{"compound": "trigonal ScGaAlN3 (scandium gallium aluminum nitride)", "space_group": "P3m1, No. 156", "system": "applied [1-100]–[11-20] shear of +5.4%", "method": "DFT-HSE06", "calculated band gap [eV]": 2.31}
{"compound": "orthorhombic ZrVTi2Si4 (zirconium vanadium titanium silicide)", "space_group": "Pmmm, No. 47", "method": "LDA (VWN)", "density of states within about 0.2 eV of the Fermi level [states/eV per atom]": 0.658}